With r²SCAN, we obtain for Ca₅Rh₂Sn in I4/mcm, tetragonal a shear modulus of elasticity of 21.4 GPa, an elastic modulus of 54.6 GPa, a negative ratio of transverse to axial strain of 0.28, a D_calc of 4.01 g/cm3, a B of 40.4 GPa and an A^U of 0.62.